Simulation summary

formula, symmetry, theory, average volume per atom [Å^3/atom]
ordered Sc0.75Ga0.25N, C2/m, PET-OMat-S+D3(BJ) (machine-learned potential), 10.9